DFT results

Formula	System	Method	Remark	Initial-state In 1s binding-energy shift (relative to its element's mean in the defect-free film) [eV]	Initial-state In 1s binding-energy shift (relative to the same atom without the defect) [eV]
a-InGaZnO4 at a low density of 5.24 g/cm³	In atom (bonded to 6 O; 3.74 Å from the defect) at an O vacancy holding one H (charge -1; as H on metal; the missing O was bonded to 1 In, 1 Ga and 1 Zn; nearest metals In at 1.5 Å, Ga at 1.7 Å, Zn at 1.9 Å, Zn at 3.4 Å and Zn at 3.4 Å)	r2SCAN meta-GGA	not checked against measurements; a learned potential made the glass; metals trap two of the electrons, and in HSE06 such forms are almost never as stable as charge +1; without the cell's charged background, about 0.2 eV higher per unit of positive charge; with the core hole its sign may differ	-0.20	-0.24